{"compound": "orthorhombic MnFeAl", "space_group": "Pnma, No. 62", "method": "DFT (r2SCAN)", "net moment [μB per atom]": 1.88}